First-principles data

Compound & Method & Remark & Adatom hop rate per path along the second-easiest diffusion direction at 25 °C [s⁻¹] & Adatom hop rate per path along the second-easiest diffusion direction at 100 °C [s⁻¹] & Adatom hop rate per path along the second-easiest diffusion direction at 250 °C [s⁻¹] & Adatom hop rate per path along the second-easiest diffusion direction at 400 °C [s⁻¹] \\
\hline
a single F adatom on Ru(10-10) & transition-state theory on PBEsol & the same calculation in r2SCAN+rVV10 missed its lab check on barriers & 200 & 27000 & 7.2e+06 & 1.6e+08 \\
a single Sb adatom on W(211) & transition-state theory on r²SCAN+rVV10 with PBEsol's prefactor & this method missed its lab check on barriers; the program warned about an electronic state; the slab's magnetism may be an artefact & 1.9e-12 & 1.2e-07 & 0.038 & 41 \\
single oxygen adatom on a bare GaAs(110) surface & transition-state theory on PBEsol with r²SCAN+rVV10's prefactor & the same calculation in r2SCAN+rVV10 missed its lab check on barriers; the saddle lies beneath the surface & 1.1e-17 & 1.1e-11 & 7.8e-05 & 0.49 \\
a single Sb adatom on Mo(211) & transition-state theory on PBEsol with r²SCAN+rVV10's prefactor & the same calculation in r2SCAN+rVV10 missed its lab check on barriers & 1.3e-15 & 3.7e-10 & 0.00061 & 1.7 \\